formula, symmetry, method, result
Cs4CuBr3, Cmmm, PBEsol, isotropic shear modulus μ (Hill approximation) 5.11 GPa; Young's modulus E in the Hill approximation 13.26 GPa; max. Γ phonon freq. (computed cell) 80.07 cm⁻¹; VRH Poisson's ratio 0.296; polycrystalline P-wave velocity 2.183 km s⁻¹; polycrystalline transverse sound velocity 1.174 km s⁻¹
Sn3SiCGe3, Amm2, r2SCAN, volume 23.8 Å3/atom